Relaxed structures from a DFT study of these cases:
- HfCl4 adsorbed on a full inhibitor layer of 1,3-diisopropylimidazol-2-ylidene (bound by IiPr → C9H15N2* + ½ H2; 1.9 per nm²) on bare Ru(0001)
- the reaction HfCl4 → HfCl3* + Cl* at a full inhibitor layer of 1,3-diisopropylimidazol-2-ylidene (bound by IiPr → C9H15N2* + ½ H2; 1.9 per nm²) on bare Ru(0001)
- the reaction [C9H15N2]* + HfCl4 → Cl* + [C9H15N2]HfCl3* at a full inhibitor layer of 1,3-diisopropylimidazol-2-ylidene (bound by IiPr → C9H15N2* + ½ H2; 1.9 per nm²) on bare Ru(0001)
- HfCl4 adsorbed on a full inhibitor layer of 1,3-diisopropylimidazol-2-ylidene (bound by IiPr → C9H15N2* + ½ H2; 1.9 per nm²), less one molecule per cell, on bare Ru(0001)
- the reaction HfCl4 → HfCl3* + Cl* at a full inhibitor layer of 1,3-diisopropylimidazol-2-ylidene (bound by IiPr → C9H15N2* + ½ H2; 1.9 per nm²), less one molecule per cell, on bare Ru(0001)

They can include metastable forms and reference structures, such as a clean host or a free molecule. Learned potentials proposed many of the starting structures, and made any amorphous part.

A slab (C27H45N6Ru100), relaxed in r2SCAN+rVV10 with the first 50 atoms held:
178
Lattice="13.485 0 0 -6.7425 11.6784 0 0 0 25" pbc="T T F"
Ru 0 1.557 6
Ru 2.697 1.557 6
Ru 5.394 1.557 6
Ru 8.091 1.557 6
Ru 10.788 1.557 6
Ru -1.349 3.893 6
Ru 1.348 3.893 6
Ru 4.045 3.893 6
Ru 6.742 3.893 6
Ru 9.439 3.893 6
Ru -2.697 6.229 6
Ru 0 6.229 6
Ru 2.697 6.229 6
Ru 5.394 6.229 6
Ru 8.091 6.229 6
Ru -4.046 8.564 6
Ru -1.349 8.564 6
Ru 1.348 8.564 6
Ru 4.045 8.564 6
Ru 6.742 8.564 6
Ru -5.394 10.9 6
Ru -2.697 10.9 6
Ru 0 10.9 6
Ru 2.697 10.9 6
Ru 5.394 10.9 6
Ru 1.348 0.779 8.126
Ru 4.045 0.779 8.126
Ru 6.742 0.779 8.126
Ru 9.439 0.779 8.126
Ru 12.136 0.779 8.126
Ru 0 3.114 8.126
Ru 2.697 3.114 8.126
Ru 5.394 3.114 8.126
Ru 8.091 3.114 8.126
Ru 10.788 3.114 8.126
Ru -1.349 5.45 8.126
Ru 1.348 5.45 8.126
Ru 4.045 5.45 8.126
Ru 6.742 5.45 8.126
Ru 9.439 5.45 8.126
Ru -2.697 7.786 8.126
Ru 0 7.786 8.126
Ru 2.697 7.786 8.126
Ru 5.394 7.786 8.126
Ru 8.091 7.786 8.126
Ru -4.046 10.121 8.126
Ru -1.349 10.121 8.126
Ru 1.348 10.121 8.126
Ru 4.045 10.121 8.126
Ru 6.742 10.121 8.126
Ru 10.794 1.562 10.248
Ru -1.353 3.898 10.241
Ru 1.348 3.889 10.24
Ru 6.743 3.88 10.248
Ru -2.69 6.22 10.242
Ru -0.004 6.216 10.249
Ru 8.09 6.231 10.246
Ru -4.061 8.574 10.242
Ru -1.354 8.57 10.247
Ru 1.346 8.561 10.247
Ru 4.044 8.568 10.235
Ru 6.73 8.564 10.229
Ru -5.406 10.895 10.249
Ru 2.71 10.906 10.231
Ru 5.397 10.891 10.229
Ru 0.007 1.557 10.261
Ru 2.7 1.562 10.262
Ru 5.387 1.553 10.255
Ru 8.073 1.559 10.25
Ru 4.046 3.897 10.26
Ru 9.439 3.882 10.263
Ru 2.707 6.235 10.256
Ru 5.388 6.226 10.253
Ru -2.692 10.903 10.251
Ru -0.017 10.908 10.257
Ru 4.079 0.798 12.306
Ru 9.45 0.796 12.304
Ru 12.128 0.798 12.269
Ru -0.018 3.097 12.279
Ru 2.713 3.093 12.296
Ru 5.388 3.124 12.295
Ru 8.089 3.148 12.326
Ru 10.816 3.111 12.301
Ru 1.344 5.412 12.334
Ru 6.756 5.429 12.285
Ru 9.431 5.398 12.28
Ru 8.127 7.723 12.326
Ru -2.712 7.801 12.29
Ru -0.035 7.817 12.271
Ru 2.681 7.794 12.346
Ru 5.445 7.799 12.278
Ru -4.002 10.122 12.35
Ru -1.334 10.129 12.303
Ru 1.341 10.1 12.265
Ru 4.035 10.103 12.345
Ru 1.339 0.84 12.358
Ru 6.725 0.779 12.449
Ru -1.328 5.45 12.378
Ru 4.102 5.432 12.373
Ru 6.719 10.078 12.384
C 2.573 6.539 13.939
C -5.552 10.664 13.882
C -4.231 7.538 14.146
C 7.759 1.194 14.155
H -3.081 7.601 14.163
H 1.395 10.319 14.218
N 9.027 0.53 14.409
H 0.173 7.473 14.413
C 3.586 10.133 14.439
N 1.154 0.304 14.504
H 12.586 0.462 14.547
C -1.024 5.644 14.502
N 1.444 5.837 14.511
H 4.872 7.659 14.511
N -4.418 9.994 14.508
N 3.741 5.922 14.559
H 9.08 6.561 14.627
H 6.446 5.689 14.711
H 3.561 9.112 14.8
C 2.264 10.758 14.784
H 0.116 2.687 14.892
H -0.92 4.641 14.935
C 0.161 6.488 14.933
H 5.205 1.142 14.996
H 6.059 3.452 15.028
H -1.927 6.07 14.951
H 4.385 10.644 14.983
N 7.726 2.198 15.131
C -4.633 8.636 15.118
C 2.366 0.456 15.225
C 4.695 6.856 15.247
C -3.704 10.978 15.236
C -0.088 0.601 15.284
C 9.767 1.333 15.308
C 1.944 4.808 15.329
H 7.771 8.579 15.283
C 3.279 4.848 15.354
H 10.781 1.091 15.561
H 2.662 1.423 15.593
C 5.996 6.18 15.585
H -2.72 10.769 15.619
C 6.486 2.722 15.733
C -0.079 2.035 15.751
C 8.962 2.302 15.758
H 1.273 4.117 15.803
H 3.972 4.184 15.844
C 5.485 1.597 15.947
H 6.704 6.926 15.952
H 6.416 10.267 16.036
H -1.048 2.311 16.171
C 1.828 10.573 16.239
H 3.074 7.844 16.3
H -2.829 8.55 16.32
H 4.591 1.999 16.43
H 9.197 3.108 16.43
H 5.847 5.451 16.376
C 0.171 6.789 16.432
H 1.562 9.526 16.392
C 6.481 11.286 16.424
H 0.678 2.194 16.524
C 4.064 7.441 16.505
C -3.913 8.51 16.455
H 0.95 11.181 16.469
H 5.907 0.83 16.603
H -0.666 7.451 16.661
H 1.094 7.277 16.75
H -4.156 7.536 16.885
H 4.687 8.255 16.882
H 2.634 10.831 16.93
H 7.471 4.224 16.992
H 0.043 5.874 17.016
H 5.562 11.502 16.974
C 6.799 3.37 17.074
H -6.167 11.35 17.124
H -4.209 9.285 17.166
H 3.977 6.681 17.286
H 5.869 3.716 17.528
H 7.242 2.637 17.753

A slab (C27Cl4H45HfN6Ru100), relaxed in r2SCAN+rVV10 with the first 50 atoms held:
183
Lattice="13.485 0 0 -6.7425 11.6784 0 0 0 27.5" pbc="T T F"
Ru 0 1.557 6
Ru 2.697 1.557 6
Ru 5.394 1.557 6
Ru 8.091 1.557 6
Ru 10.788 1.557 6
Ru -1.349 3.893 6
Ru 1.348 3.893 6
Ru 4.045 3.893 6
Ru 6.742 3.893 6
Ru 9.439 3.893 6
Ru -2.697 6.229 6
Ru 0 6.229 6
Ru 2.697 6.229 6
Ru 5.394 6.229 6
Ru 8.091 6.229 6
Ru -4.046 8.564 6
Ru -1.349 8.564 6
Ru 1.348 8.564 6
Ru 4.045 8.564 6
Ru 6.742 8.564 6
Ru -5.394 10.9 6
Ru -2.697 10.9 6
Ru 0 10.9 6
Ru 2.697 10.9 6
Ru 5.394 10.9 6
Ru 1.348 0.779 8.126
Ru 4.045 0.779 8.126
Ru 6.742 0.779 8.126
Ru 9.439 0.779 8.126
Ru 12.136 0.779 8.126
Ru 0 3.114 8.126
Ru 2.697 3.114 8.126
Ru 5.394 3.114 8.126
Ru 8.091 3.114 8.126
Ru 10.788 3.114 8.126
Ru -1.349 5.45 8.126
Ru 1.348 5.45 8.126
Ru 4.045 5.45 8.126
Ru 6.742 5.45 8.126
Ru 9.439 5.45 8.126
Ru -2.697 7.786 8.126
Ru 0 7.786 8.126
Ru 2.697 7.786 8.126
Ru 5.394 7.786 8.126
Ru 8.091 7.786 8.126
Ru -4.046 10.121 8.126
Ru -1.349 10.121 8.126
Ru 1.348 10.121 8.126
Ru 4.045 10.121 8.126
Ru 6.742 10.121 8.126
Ru 8.068 1.572 10.215
Ru 10.825 1.574 10.217
Ru 1.341 3.892 10.249
Ru 4.038 3.904 10.23
Ru -2.689 6.213 10.248
Ru -0.002 6.224 10.232
Ru 5.391 6.229 10.243
Ru 8.096 6.233 10.245
Ru -4.06 8.575 10.237
Ru -1.337 8.569 10.24
Ru 4.038 8.555 10.248
Ru 6.743 8.579 10.234
Ru 2.704 10.871 10.23
Ru 5.396 10.889 10.243
Ru 2.704 1.535 10.255
Ru 5.414 1.543 10.252
Ru 0.012 1.557 10.272
Ru -1.366 3.875 10.274
Ru 6.741 3.899 10.25
Ru 9.456 3.892 10.253
Ru 2.692 6.246 10.267
Ru 1.353 8.536 10.253
Ru -5.404 10.891 10.262
Ru -2.684 10.894 10.268
Ru -0.01 10.907 10.255
Ru 9.475 0.747 12.187
Ru 4.113 0.782 12.301
Ru 12.16 0.784 12.276
Ru -0.014 3.098 12.296
Ru 2.7 3.093 12.272
Ru 5.372 3.131 12.281
Ru 8.069 3.173 12.305
Ru -1.338 5.427 12.306
Ru 1.375 5.421 12.333
Ru 9.443 5.441 12.275
Ru 4.025 5.463 12.33
Ru 6.723 5.467 12.278
Ru 8.141 7.726 12.299
Ru -2.712 7.793 12.264
Ru -0.025 7.806 12.317
Ru 5.411 7.797 12.272
Ru -1.32 10.137 12.288
Ru 1.355 10.097 12.268
Ru 4.055 10.142 12.338
Ru 1.359 0.798 12.361
Ru 6.792 0.762 12.437
Ru 2.675 7.817 12.447
Ru -4.006 10.102 12.36
Ru 6.75 10.118 12.398
Ru 10.771 3.057 12.559
C 8.147 1.486 13.894
C -5.52 10.685 13.956
C -4.178 7.454 14.108
N 9.411 0.867 14.235
Cl 4.137 2.336 14.215
H -3.054 7.621 14.185
H 5.172 7.873 14.235
H -0.717 5.25 14.275
C 10.405 1.899 14.425
N 8.277 2.853 14.394
C 1.971 5.297 14.378
C 3.486 5.412 14.411
H 6.047 5.529 14.382
C -0.188 8.181 14.404
C 3.946 10.462 14.444
C 9.708 3.143 14.479
N -4.433 9.893 14.514
N 1.332 0.295 14.633
H 0.271 2.847 14.632
H 9.194 6.462 14.578
H 12.803 0.614 14.669
H -1.19 8.516 14.703
H 0.495 8.995 14.669
H 1.843 10.726 14.691
C 2.574 7.559 14.781
H 3.788 9.452 14.811
H 1.583 4.417 14.888
H 3.988 4.598 14.931
H 4.88 10.833 14.868
C -4.758 8.516 15.039
H 7.638 8.482 14.992
C 2.772 11.252 14.958
H 11.237 1.651 15.063
H 6.54 3.785 15.065
H 10.01 3.959 15.114
N 1.558 6.528 15.077
N 3.708 6.681 15.131
C -0.829 5.84 15.212
C 5.042 7.262 15.179
H -1.844 6.228 15.288
C 6.087 6.189 15.264
H 7.076 6.625 15.335
C 0.164 6.984 15.265
C 2.486 0.249 15.445
C 0.138 0.822 15.364
C -3.672 10.736 15.358
C 7.36 3.259 15.542
H 6.374 1.315 15.627
C 0.251 2.31 15.591
H -2.757 10.394 15.81
H 2.789 1.102 16.023
H -0.662 5.124 16.017
H 5.855 9.068 16.01
H 8.482 5.065 16.071
H 1.145 2.578 16.158
H -0.604 2.668 16.167
H 5.901 5.585 16.151
C 6.781 2.071 16.297
H 0.13 7.356 16.315
C 5.227 8.243 16.34
C 8.081 4.161 16.529
C -4.324 8.327 16.489
H 6.78 10.677 16.533
C 2.798 11.475 16.469
H -3.236 8.274 16.586
C 13.417 0.074 16.674
H 10.162 0.655 16.737
H 4.287 8.705 16.661
H 8.752 7.38 16.846
H 7.53 1.616 16.944
H 5.974 2.445 16.931
H 1.801 11.628 16.875
H 8.895 3.624 17.022
Hf 2.509 6.791 17.024
H 3.207 10.595 16.96
H 12.418 0.267 17.065
H -4.697 9.12 17.14
H 5.691 7.755 17.195
H 7.373 4.464 17.302
H 0.655 0.393 17.426
Cl 1.005 5.153 17.901
Cl 4.303 5.681 18.166
Cl 1.969 8.672 18.347

A slab (C27Cl4H45HfN6Ru100), relaxed in r2SCAN+rVV10 with the first 50 atoms held:
183
Lattice="13.485 0 0 -6.7425 11.6784 0 0 0 27.5" pbc="T T F"
Ru 0 1.557 6
Ru 2.697 1.557 6
Ru 5.394 1.557 6
Ru 8.091 1.557 6
Ru 10.788 1.557 6
Ru -1.349 3.893 6
Ru 1.348 3.893 6
Ru 4.045 3.893 6
Ru 6.742 3.893 6
Ru 9.439 3.893 6
Ru -2.697 6.229 6
Ru 0 6.229 6
Ru 2.697 6.229 6
Ru 5.394 6.229 6
Ru 8.091 6.229 6
Ru -4.046 8.564 6
Ru -1.349 8.564 6
Ru 1.348 8.564 6
Ru 4.045 8.564 6
Ru 6.742 8.564 6
Ru -5.394 10.9 6
Ru -2.697 10.9 6
Ru 0 10.9 6
Ru 2.697 10.9 6
Ru 5.394 10.9 6
Ru 1.348 0.779 8.126
Ru 4.045 0.779 8.126
Ru 6.742 0.779 8.126
Ru 9.439 0.779 8.126
Ru 12.136 0.779 8.126
Ru 0 3.114 8.126
Ru 2.697 3.114 8.126
Ru 5.394 3.114 8.126
Ru 8.091 3.114 8.126
Ru 10.788 3.114 8.126
Ru -1.349 5.45 8.126
Ru 1.348 5.45 8.126
Ru 4.045 5.45 8.126
Ru 6.742 5.45 8.126
Ru 9.439 5.45 8.126
Ru -2.697 7.786 8.126
Ru 0 7.786 8.126
Ru 2.697 7.786 8.126
Ru 5.394 7.786 8.126
Ru 8.091 7.786 8.126
Ru -4.046 10.121 8.126
Ru -1.349 10.121 8.126
Ru 1.348 10.121 8.126
Ru 4.045 10.121 8.126
Ru 6.742 10.121 8.126
Ru 8.068 1.572 10.215
Ru 10.824 1.573 10.216
Ru 1.341 3.892 10.249
Ru 4.038 3.904 10.231
Ru 6.742 3.9 10.25
Ru -2.689 6.213 10.247
Ru -0.002 6.224 10.231
Ru 5.391 6.229 10.244
Ru 8.096 6.232 10.245
Ru -4.061 8.575 10.237
Ru -1.338 8.569 10.24
Ru 4.038 8.555 10.248
Ru 6.742 8.579 10.234
Ru 2.704 10.871 10.231
Ru 5.395 10.889 10.244
Ru 2.704 1.536 10.255
Ru 5.414 1.543 10.252
Ru 0.012 1.557 10.271
Ru -1.366 3.875 10.274
Ru 9.457 3.892 10.253
Ru 2.692 6.245 10.268
Ru 1.353 8.537 10.253
Ru -5.404 10.891 10.262
Ru -2.684 10.894 10.268
Ru -0.011 10.907 10.254
Ru 9.474 0.748 12.186
Ru 4.112 0.783 12.302
Ru 12.159 0.786 12.276
Ru -0.013 3.098 12.295
Ru 2.701 3.094 12.272
Ru 5.372 3.131 12.281
Ru 8.069 3.173 12.304
Ru -1.338 5.427 12.307
Ru 1.375 5.421 12.333
Ru 9.441 5.441 12.276
Ru 4.026 5.463 12.332
Ru 6.723 5.467 12.277
Ru 8.14 7.726 12.299
Ru -2.713 7.793 12.264
Ru -0.025 7.806 12.315
Ru 5.412 7.798 12.274
Ru -1.32 10.137 12.288
Ru 1.353 10.099 12.269
Ru 4.055 10.142 12.339
Ru 1.359 0.8 12.359
Ru 6.793 0.762 12.437
Ru 2.675 7.817 12.447
Ru -4.007 10.102 12.361
Ru 6.75 10.118 12.398
Ru 10.771 3.057 12.56
C 8.148 1.489 13.894
C -5.522 10.684 13.957
C -4.182 7.454 14.109
N 9.412 0.871 14.234
Cl 4.14 2.336 14.216
H -3.057 7.621 14.185
H 5.171 7.869 14.241
H -0.722 5.252 14.267
C 10.408 1.903 14.425
N 8.278 2.857 14.394
C 1.967 5.297 14.379
C 3.481 5.412 14.414
H 6.052 5.533 14.395
C -0.192 8.181 14.401
C 3.944 10.463 14.446
C 9.709 3.146 14.478
N -4.436 9.892 14.518
N 1.33 0.295 14.63
H 0.243 2.85 14.635
H 9.189 6.461 14.577
H 12.8 0.611 14.663
H -1.194 8.517 14.699
H 0.491 8.996 14.666
H 1.842 10.733 14.689
C 2.569 7.559 14.781
H 3.782 9.454 14.811
H 1.578 4.416 14.888
H 3.985 4.598 14.934
H 4.879 10.831 14.868
C -4.762 8.515 15.04
H 7.634 8.48 14.992
C 2.772 11.257 14.958
H 11.237 1.655 15.067
H 6.541 3.784 15.068
H 10.011 3.963 15.112
N 1.553 6.529 15.076
N 3.702 6.681 15.134
C -0.833 5.84 15.207
C 5.035 7.262 15.187
H -1.849 6.225 15.287
C 6.08 6.189 15.28
C 0.159 6.984 15.262
C 2.483 0.25 15.444
C 0.134 0.819 15.36
H 7.068 6.628 15.36
C -3.678 10.735 15.364
C 7.364 3.261 15.544
H 6.386 1.315 15.638
C 0.242 2.307 15.592
H -2.766 10.391 15.82
H 2.785 1.105 16.022
H -0.664 5.12 16.008
H 5.85 9.064 16.023
H 1.143 2.578 16.147
H 8.485 5.071 16.062
H -0.607 2.657 16.183
H 5.887 5.584 16.164
C 6.794 2.073 16.304
H 0.123 7.355 16.312
C 5.214 8.243 16.348
C 8.087 4.169 16.525
C -4.329 8.323 16.49
H 6.792 10.673 16.529
C 2.792 11.484 16.471
H -3.242 8.271 16.589
C 13.41 0.068 16.668
H 10.103 0.702 16.735
H 4.274 8.712 16.658
H 8.747 7.375 16.846
H 7.548 1.622 16.948
H 5.988 2.445 16.941
H 1.788 11.579 16.88
H 12.403 0.246 17.048
H 8.903 3.637 17.019
Hf 2.5 6.797 17.026
H 3.254 10.633 16.964
H -4.704 9.114 17.143
H 5.667 7.754 17.209
H 7.38 4.475 17.297
H 0.636 0.399 17.428
Cl 0.984 5.169 17.905
Cl 4.285 5.683 18.175
Cl 1.971 8.684 18.345

A slab (C18Cl4H30HfN4Ru100), relaxed in r2SCAN+rVV10 with the first 50 atoms held:
157
Lattice="13.485 0 0 -6.7425 11.6784 0 0 0 25" pbc="T T F"
Ru 0 1.557 6
Ru 2.697 1.557 6
Ru 5.394 1.557 6
Ru 8.091 1.557 6
Ru 10.788 1.557 6
Ru -1.349 3.893 6
Ru 1.348 3.893 6
Ru 4.045 3.893 6
Ru 6.742 3.893 6
Ru 9.439 3.893 6
Ru -2.697 6.229 6
Ru 0 6.229 6
Ru 2.697 6.229 6
Ru 5.394 6.229 6
Ru 8.091 6.229 6
Ru -4.046 8.564 6
Ru -1.349 8.564 6
Ru 1.348 8.564 6
Ru 4.045 8.564 6
Ru 6.742 8.564 6
Ru -5.394 10.9 6
Ru -2.697 10.9 6
Ru 0 10.9 6
Ru 2.697 10.9 6
Ru 5.394 10.9 6
Ru 1.348 0.779 8.126
Ru 4.045 0.779 8.126
Ru 6.742 0.779 8.126
Ru 9.439 0.779 8.126
Ru 12.136 0.779 8.126
Ru 0 3.114 8.126
Ru 2.697 3.114 8.126
Ru 5.394 3.114 8.126
Ru 8.091 3.114 8.126
Ru 10.788 3.114 8.126
Ru -1.349 5.45 8.126
Ru 1.348 5.45 8.126
Ru 4.045 5.45 8.126
Ru 6.742 5.45 8.126
Ru 9.439 5.45 8.126
Ru -2.697 7.786 8.126
Ru 0 7.786 8.126
Ru 2.697 7.786 8.126
Ru 5.394 7.786 8.126
Ru 8.091 7.786 8.126
Ru -4.046 10.121 8.126
Ru -1.349 10.121 8.126
Ru 1.348 10.121 8.126
Ru 4.045 10.121 8.126
Ru 6.742 10.121 8.126
Ru 5.391 1.57 10.243
Ru 9.446 3.88 10.246
Ru -2.692 6.229 10.25
Ru 0.007 6.224 10.241
Ru 8.083 6.228 10.24
Ru -4.066 8.575 10.249
Ru -1.357 8.559 10.239
Ru 1.348 8.552 10.244
Ru 4.046 8.574 10.241
Ru 6.739 8.565 10.237
Ru -5.407 10.895 10.242
Ru 0.004 10.883 10.203
Ru 5.392 10.895 10.235
Ru 0.005 1.559 10.258
Ru 2.695 1.569 10.257
Ru 8.095 1.559 10.264
Ru 10.777 1.562 10.258
Ru -1.352 3.889 10.255
Ru 1.358 3.891 10.257
Ru 4.044 3.9 10.28
Ru 6.74 3.88 10.278
Ru 2.704 6.235 10.252
Ru 5.39 6.221 10.259
Ru -2.691 10.909 10.257
Ru 2.696 10.904 10.269
Ru 6.717 0.714 12.281
Ru 4.069 0.777 12.297
Ru 12.13 0.798 12.272
Ru -0.01 3.12 12.281
Ru 2.68 3.113 12.299
Ru 10.835 3.128 12.295
Ru -1.356 5.424 12.288
Ru 9.463 5.428 12.26
Ru 6.735 5.47 12.282
Ru 8.132 7.726 12.34
Ru -2.728 7.802 12.294
Ru -0.023 7.826 12.313
Ru 2.701 7.835 12.348
Ru 5.443 7.806 12.284
Ru -4.007 10.133 12.335
Ru -1.335 10.142 12.274
Ru 1.353 10.103 12.287
Ru 4.064 10.09 12.288
Ru 9.475 0.743 12.373
Ru 1.331 0.834 12.359
Ru 5.389 3.095 12.373
Ru 8.122 3.156 12.356
Ru 1.316 5.441 12.381
Ru 4.079 5.453 12.379
Ru 6.704 10.091 12.388
C 2.619 6.593 13.933
C -5.594 10.739 13.884
C -4.229 7.619 14.177
H -3.079 7.651 14.194
H 12.491 0.553 14.435
H 5.073 7.62 14.398
C 0.101 8.1 14.424
N 1.075 0.374 14.498
H -1.335 5.67 14.508
N 1.458 5.973 14.536
N -4.438 10.098 14.49
Hf 7.333 1.31 14.637
N 3.765 6.001 14.591
H 0.878 8.844 14.642
H 9.061 6.66 14.677
H 0.046 2.807 14.847
Cl 8.482 3.539 14.798
H -0.829 8.524 14.816
Cl 9.649 0.392 14.851
Cl 5.256 2.67 14.882
H 6.392 5.537 14.865
C -4.636 8.741 15.125
C 2.274 0.552 15.237
C -0.211 0.699 15.203
C 0.386 6.827 15.193
C 4.772 6.928 15.21
C -3.75 11.103 15.226
H 7.77 8.673 15.293
C 1.945 4.966 15.409
C -0.853 5.993 15.449
C 3.273 5.008 15.467
H 2.537 1.516 15.643
H -2.762 10.933 15.625
C -0.238 2.134 15.666
C 5.985 6.156 15.673
H 1.267 4.319 15.934
H 3.301 8.356 15.888
H 6.218 10.37 15.915
H -1.256 2.389 15.969
H 3.943 4.397 16.042
H -0.662 5.095 16.036
H -1.583 6.599 15.988
H 6.76 6.857 15.986
H 0.823 7.086 16.171
C 4.128 7.772 16.297
H -2.832 8.737 16.342
Cl -0.223 11.404 16.251
C 6.268 11.383 16.32
H 0.429 2.291 16.519
H 5.765 5.504 16.521
C -3.915 8.652 16.464
H 4.865 8.467 16.703
H 5.31 11.611 16.788
H -4.128 7.676 16.903
H 3.761 7.149 17.116
H -6.434 11.432 17.081
H -4.245 9.422 17.163

A slab (C18Cl4H30HfN4Ru100), relaxed in r2SCAN+rVV10 with the first 50 atoms held:
157
Lattice="13.485 0 0 -6.7425 11.6784 0 0 0 25" pbc="T T F"
Ru 0 1.557 6
Ru 2.697 1.557 6
Ru 5.394 1.557 6
Ru 8.091 1.557 6
Ru 10.788 1.557 6
Ru -1.349 3.893 6
Ru 1.348 3.893 6
Ru 4.045 3.893 6
Ru 6.742 3.893 6
Ru 9.439 3.893 6
Ru -2.697 6.229 6
Ru 0 6.229 6
Ru 2.697 6.229 6
Ru 5.394 6.229 6
Ru 8.091 6.229 6
Ru -4.046 8.564 6
Ru -1.349 8.564 6
Ru 1.348 8.564 6
Ru 4.045 8.564 6
Ru 6.742 8.564 6
Ru -5.394 10.9 6
Ru -2.697 10.9 6
Ru 0 10.9 6
Ru 2.697 10.9 6
Ru 5.394 10.9 6
Ru 1.348 0.779 8.126
Ru 4.045 0.779 8.126
Ru 6.742 0.779 8.126
Ru 9.439 0.779 8.126
Ru 12.136 0.779 8.126
Ru 0 3.114 8.126
Ru 2.697 3.114 8.126
Ru 5.394 3.114 8.126
Ru 8.091 3.114 8.126
Ru 10.788 3.114 8.126
Ru -1.349 5.45 8.126
Ru 1.348 5.45 8.126
Ru 4.045 5.45 8.126
Ru 6.742 5.45 8.126
Ru 9.439 5.45 8.126
Ru -2.697 7.786 8.126
Ru 0 7.786 8.126
Ru 2.697 7.786 8.126
Ru 5.394 7.786 8.126
Ru 8.091 7.786 8.126
Ru -4.046 10.121 8.126
Ru -1.349 10.121 8.126
Ru 1.348 10.121 8.126
Ru 4.045 10.121 8.126
Ru 6.742 10.121 8.126
Ru -1.349 3.889 10.249
Ru 6.729 3.893 10.21
Ru 9.452 3.882 10.229
Ru -2.688 6.231 10.249
Ru 0.009 6.227 10.249
Ru 2.702 6.234 10.242
Ru 5.387 6.228 10.249
Ru 8.087 6.228 10.24
Ru -1.354 8.555 10.25
Ru 4.044 8.573 10.243
Ru 6.738 8.561 10.229
Ru -5.404 10.899 10.249
Ru 0.007 10.897 10.237
Ru 5.389 10.894 10.23
Ru 0.009 1.557 10.261
Ru 2.695 1.561 10.283
Ru 5.403 1.573 10.259
Ru 8.103 1.556 10.261
Ru 10.773 1.567 10.275
Ru 1.354 3.888 10.251
Ru 4.038 3.892 10.263
Ru -4.062 8.577 10.252
Ru 1.344 8.56 10.254
Ru -2.707 10.901 10.257
Ru 2.7 10.902 10.259
Ru 4.077 0.804 12.307
Ru 6.73 0.77 12.316
Ru 12.123 0.789 12.275
Ru -0.022 3.117 12.281
Ru 2.704 3.105 12.308
Ru 5.409 3.141 12.301
Ru 10.809 3.122 12.311
Ru 8.077 3.159 12.312
Ru -1.356 5.423 12.289
Ru 6.752 5.435 12.28
Ru 9.438 5.404 12.277
Ru 8.134 7.721 12.325
Ru -2.734 7.789 12.297
Ru -0.016 7.801 12.329
Ru 5.444 7.8 12.281
Ru -1.332 10.132 12.275
Ru 1.392 10.091 12.287
Ru 4.067 10.09 12.287
Ru 1.323 0.832 12.378
Ru 9.474 0.756 12.396
Ru 1.319 5.431 12.358
Ru 4.104 5.436 12.365
Ru 2.706 7.831 12.359
Ru -4.037 10.126 12.361
Ru 6.701 10.079 12.372
C 2.676 6.535 13.909
C -5.631 10.687 13.898
C -4.238 7.563 14.158
H -3.094 7.667 14.209
Cl -1.134 11.533 14.258
H 12.408 0.489 14.369
H 5.116 7.574 14.443
N 1.002 0.316 14.524
H -1.24 5.508 14.521
N 1.535 5.872 14.506
N 3.844 5.92 14.511
C 0.133 7.972 14.461
H 9.093 6.582 14.629
N -4.53 10.025 14.577
Hf 8.338 2.483 14.701
H 0.885 8.739 14.684
Cl 9.426 0.329 14.931
H -0.091 2.738 14.855
H 6.49 5.525 14.886
H -0.815 8.345 14.859
C -4.745 8.63 15.12
C -0.324 0.625 15.172
C 0.465 6.691 15.203
C 4.805 6.842 15.215
H 7.653 8.534 15.198
C 2.051 4.791 15.271
C 3.386 4.816 15.276
C 2.119 0.452 15.388
C -3.946 10.984 15.438
C -0.756 5.832 15.46
C -0.377 2.05 15.661
H 1.387 4.076 15.722
H 4.089 4.122 15.711
C 6.016 6.085 15.703
H 6.068 10.279 15.823
H 2.343 1.391 15.866
H 12.085 2.295 15.949
Cl 9.749 4.003 15.86
H 3.276 8.207 15.899
Cl 6.367 2.594 16.03
H -0.547 4.929 16.034
H -1.496 6.413 16.013
H -3.037 10.771 15.968
H 6.745 6.793 16.098
H 0.915 6.937 16.179
C 4.091 7.61 16.314
C 6.096 11.284 16.251
H 0.27 2.204 16.53
H 5.772 5.381 16.5
C -4.13 8.464 16.505
H -3.041 8.551 16.471
H 5.113 11.503 16.67
H 4.796 8.286 16.802
H 9.117 7.461 16.861
H 3.693 6.93 17.072
H 6.834 11.315 17.057
H -4.521 9.187 17.224
